* ordered GaTe0.25Se0.25S0.5 in R3m: HSE06+D3(BJ) calculated smallest direct gap 1.204 eV, hole mass (harmonic mean over directions) 0.265 m_e, shear modulus (Hill average) 23.25 GPa, Young's modulus (Hill average) 57.87 GPa, elastic constant C11 108.8 GPa, elastic constant C12 27.68 GPa
* Sn$_2$Mg$_2$P$_3$As in C2, No. 5, (001) plane strained biaxially by +2.25%: HISS calculated smallest direct gap 2.147 eV, energy relative to the unstrained cell 8.481 meV/atom, mean in-plane stress, positive in tension 2.364 GPa
* SnBr2 in C2/m, at 8 GPa: rVV10 calculated smallest direct gap 1.415 eV; vs expt.: SnBr2 (Pnma) at ambient pressure: band gap 3.4 eV
* Ga$_2$InAlAs$_3$Sb in Amm2, No. 38, (001) plane strained biaxially by +4.5%: TASK calculated smallest direct gap 0.438 eV